DFT results

SCAN gives a sheet of MoS2 (+0.5% uniaxial strain in its plane, at right angles to a shortest lattice vector) an EA of 4.46 eV.

rSCAN predicts that a sheet of InGaS2 (on the lattice of InGaSe2) (remark: doubtful) has an EA of 4.74 eV.

HSE06@PBE predicts that a 2D sheet of CdBiS2Cl has an EA of 4.37 eV.

revPBE gives a 2D sheet of CoCl2 an EA of 5.72 eV.